Simulation summary

Compound & Case & Functional & Remark & Result \\
\hline
gaseous TeCl & - & PBE0-D3(BJ) & spin-orbit coupling is treated only roughly & Te-Cl bond length (central atom to ligand) 2.310 Å; IAO charge on the central Te 0.27 e; q(Te) of the central atom from Bader analysis 0.44 e \\
gaseous TeCl3⁺ & singlet, cation of: tellurium trichloride & ωB97X-D3(BJ) & - & center–ligand internuclear distance R(Te–Cl) 2.241 Å; angle between two Te–Cl bonds 99 ° \\
gaseous TeCl(NH2) & name: amidochlorotellurium & ωB97X-D3(BJ) & - & r(Te-Cl) 2.348 Å; r(Te-N) 1.967 Å; θ_Cl-Te-N 101 ° \\